According to WC, Fe2Au3 (space group I4/mmm) (remark: doubtful) has a spin polarization near EF of -64.62 %.
According to WC, Fe6CoNi5 (space group P4/mmm) (+3% biaxial strain in the (001) plane) has a spin polarization near EF of -51.21 % and a largest atomic spin magnetic moment of 2.631 μ_B.
At the PW91 level, Sc2MnS4Cl2 (space group I4/mmm) (+0.75% shear strain between [110] and [001]) (remark: doubtful: the average over energy may be far from the value at the Fermi level itself, and can even change the other way) shows a spin polarization near EF of 89.94 %.
At the DFT-LDA level, V2W2Se7Te (space group P3m1) (lattice fixed to that of Ta2W2Se7Te) (remark: doubtful: the smearing may have much effect on the result) shows a spin polarization near EF of -14.11 % and a largest atomic spin magnetic moment of 0.648 μ_B.
At the DFT (PBE) level, a 2D sheet of VSe2 (ε_biax = +1.5% in plane) (remark: not the ground state) shows a spin polarization near EF of -4.37 %, a largest atomic spin magnetic moment of 0.811 μ_B, a strain energy Es of 3.056 meV atom⁻¹ and an average in-plane stress σ2D (+ tensile, − compressive) of 1.011 N/m.
At the DFT (PBE) level, a sheet of TaVNb2S8 (remark: doubtful) shows a spin polarization near EF of 32.73 %.
At the PW91 level, Li8VO6 (space group R-3) (+1.5% biaxial strain in the (0001) plane) (remark: doubtful) shows a spin polarization near EF of 98.94 %.
According to optB86b-vdW, a 2D sheet of V3SnS8 has a spin polarization near EF of 55.84 % and a largest atomic spin magnetic moment of 0.939 μ_B.